DFT results

DFT (PBE) predicts that a two-dimensional (2D) nanosheet of ReMoSe<sub>4</sub> has a density of states within about 0.2 eV of the Fermi energy of 0.426 states/eV per atom.

DFT-LDA gives AlMoWTa in #216 a density of states within about 0.2 eV of the Fermi energy of 1.022 states/eV per atom and an average Fermi velocity of 3.759 10⁵ m/s.

DFT (PBE) gives ordered NiGe<sub>0.5</sub>Si<sub>0.5</sub> in #31 ((010) plane strained biaxially by -2%) a density of states within about 0.2 eV of the Fermi energy of 0.309 states/eV per atom, a strain energy of 6.704 meV/atom and an average of the two in-plane principal stresses (tension taken as positive) of -3.690 GPa.

DFT (PBEsol) gives InFeCo<sub>2</sub> in #123 (constrained to the Co<sub>2</sub>FeAl lattice) (remark: doubtful) a density of states within about 0.2 eV of the Fermi energy of 0.468 states/eV per atom and a degree of spin polarisation around E<sub>F</sub> of -18.32 %.

DFT (r2SCAN) gives PtHfGe<sub>2</sub> in #31 ((001) plane strained biaxially by -1%) a density of states within about 0.2 eV of the Fermi energy of 0.346 states/eV per atom, a strain energy of 2.241 meV/atom and an average of the two in-plane principal stresses (tension taken as positive) of -2.022 GPa.

DFT (PBEsol) predicts that AgTa in #129 (strained +1.5% in shear between [110] and [001]) has a density of states within about 0.2 eV of the Fermi energy of 0.811 states/eV per atom, an average Fermi velocity of 4.156 10⁵ m/s, a strain energy of 1.077 meV/atom and a shear stress of 1.324 GPa.

DFT (PBE) predicts that Pb<sub>3</sub>C<sub>2</sub>Ge in #156 ((0001) plane strained biaxially by +0.75%) has a density of states within about 0.2 eV of the Fermi energy of 0.240 states/eV per atom, a strain energy of 0.594 meV/atom and an average of the two in-plane principal stresses (tension taken as positive) of 0.768 GPa.

DFT (PBE) gives rock-salt lanthanum monoantimonide a density of states within about 0.2 eV of the Fermi energy of 0.132 states/eV per atom.

PBE+U gives ZnMnO<sub>2</sub> in #156 ((0001) plane strained biaxially by +3%) a density of states within about 0.2 eV of the Fermi energy of 0.035 states/eV per atom, a degree of spin polarisation around E<sub>F</sub> of 75.12 % and a highest spin magnetic moment among all atomic sites of 4.482 μ_B.

DFT (r2SCAN) predicts that Co<sub>2</sub>IrTa in #123 has a density of states within about 0.2 eV of the Fermi energy of 0.627 states/eV per atom and an average Fermi velocity of 3.462 10⁵ m/s.

DFT (PBEsol) gives WMo in Cmmm a density of states within about 0.2 eV of the Fermi energy of 0.547 states/eV per atom, an average Fermi velocity of 7.765 10⁵ m/s, a VRH shear modulus G of 141.3 GPa, an E<sub>Hill</sub> of 367.0 GPa, a total energy with respect to the CsCl structure type of 5.44 meV/atom and a Poisson's ratio (Voigt–Reuss–Hill average) of 0.299.

rev-vdW-DF2 gives ordered CrS<sub>0.5</sub>Se<sub>0.5</sub> in #99 a density of states within about 0.2 eV of the Fermi energy of 0.744 states/eV per atom, an average Fermi velocity of 2.370 10⁵ m/s, a degree of spin polarisation around E<sub>F</sub> of 46.38 % and a highest spin magnetic moment among all atomic sites of 0.341 μ_B.

optB88-vdW predicts that Mo<sub>3</sub>TaAs<sub>4</sub> in #187 (uniaxially strained by +2% along [0001], zero transverse strain) has a density of states within about 0.2 eV of the Fermi energy of 0.424 states/eV per atom, a strain energy of 6.731 meV/atom and a σ (uniaxial, tension positive) of 6.391 GPa.

vdW-DF-C09 predicts that Al<sub>2</sub>YSi<sub>2</sub> in #164 has a density of states within about 0.2 eV of the Fermi energy of 0.329 states/eV per atom.

r2SCAN+SOC predicts that InPdLu in #189 ((0001) plane strained biaxially by -2%) has a density of states within about 0.2 eV of the Fermi energy of 0.593 states/eV per atom.

PBE+D3(BJ) gives VNbS<sub>4</sub> in #187 a density of states within about 0.2 eV of the Fermi energy of 0.615 states/eV per atom, a degree of spin polarisation around E<sub>F</sub> of -19.08 % and a highest spin magnetic moment among all atomic sites of 0.799 μ_B.